{"compound": "a Si dangling bond (backed by two Ge and one O) near the interface of HfO2/SiO2 on Si0.75Ge0.25(001) strained to Si", "system": "0.4 Å into the Si0.75Ge0.25 from interface 4, the lower (001) face of Si0.75Ge0.25 against SiO2, total charge 0, reaction: Si• + H2O → Si-OH + H", "method": "DFT (r2SCAN)", "remark": "one path at one site in one model; the released atom ends up bonded, not free; not checked against measurements", "energy of the initial state with respect to the neutral dangling bond plus free H2O [eV]": -1.37, "ΔE_TS vs. DB⁰ + H2O(g) [eV]": 0.40}
{"compound": "a Si dangling bond (backed by three N) near the interface of Si3N4 on the polar faces of GaN", "system": "1.0 Å into the amorphous Si3N4 from interface 2, the N face, (000-1), of GaN against Si3N4, total charge 0, reaction: Si• + H2O → Si-OH + H", "method": "HISS", "remark": "one path at one site in one model; the released atom ends up bonded, not free; not checked against measurements", "energy of the initial state with respect to the neutral dangling bond plus free H2O [eV]": 0.61, "ΔE_TS vs. DB⁰ + H2O(g) [eV]": 1.15}
{"compound": "SiO2/Si0.75Ge0.25(001) interface with the Si0.75Ge0.25 strained to Si", "system": "Si dangling bond (backed by two Si and one Ge, a centre of the Pb family) near the interface, 0.9 Å into the Si0.75Ge0.25 from interface 1, total charge 0, reaction: Si• + H2O → Si-OH + H", "method": "RPBE", "remark": "one path at one site in one model; the released atom ends up bonded, not free; not checked against measurements", "energy of the initial state with respect to the neutral dangling bond plus free H2O [eV]": 0.28, "ΔE_TS vs. DB⁰ + H2O(g) [eV]": 1.25}
{"compound": "an As dangling bond (backed by one As, one Ga and one In) near the interface of Al2O3 on As-terminated In0.5Ga0.5As(001)", "system": "1.4 Å into the In0.5Ga0.5As from interface 2, the lower As-terminated (001) face of In0.5Ga0.5As against Al2O3, total charge 0, reaction: among the atoms of As• + H2O, a step that breaks O-H and forms As-H", "method": "HISS", "remark": "one path at one site in one model; the reactants have a lower arrangement; not checked against measurements", "energy of the initial state with respect to the neutral dangling bond plus free H2O [eV]": -0.81}
{"compound": "a Si dangling bond (backed by one Ge, one O and one Si) near the interface of SiO2 on Si0.5Ge0.5(001) strained to Si", "system": "0.7 Å into the Si0.5Ge0.5 from interface 2, total charge 0, reaction: Si• + H2O → Si-OH + H", "method": "hybrid DFT (HSE06)", "remark": "one path at one site in one model; the released atom ends up bonded, not free; not checked against measurements", "energy of the initial state with respect to the neutral dangling bond plus free H2O [eV]": 1.02, "ΔE_TS vs. DB⁰ + H2O(g) [eV]": 1.12, "relative energy of the final state (zero: separated neutral dangling bond and H2O gas molecule) [eV]": 0.11}
{"compound": "a C dangling bond (backed by three Si) near the interface of SiO2 on the polar faces of 4H-SiC", "system": "0.8 Å into the 4H-SiC from interface 2, the C face, (000-1), of 4H-SiC against SiO2, total charge 0, reaction: C• + H2O → C-OH + H", "method": "LC-ωPBE", "remark": "one path at one site in one model; not checked against measurements", "energy of the initial state with respect to the neutral dangling bond plus free H2O [eV]": 0.53, "ΔE_TS vs. DB⁰ + H2O(g) [eV]": 3.18, "relative energy of the final state (zero: separated neutral dangling bond and H2O gas molecule) [eV]": 2.07}
{"compound": "near-interface trivalent silicon (two Si back bonds, one O back bond), HfO2 on Si(001)", "system": "0.4 Å into the Si from interface 1, the upper (001) face of Si against HfO2, total charge 0, reaction: Si• + H2O → Si-OH + H", "method": "HISS", "remark": "one path at one site in one model; the released atom ends up bonded, not free; an end point may not be fully relaxed; the path dips below its start; not checked against measurements", "energy of the initial state with respect to the neutral dangling bond plus free H2O [eV]": -0.21}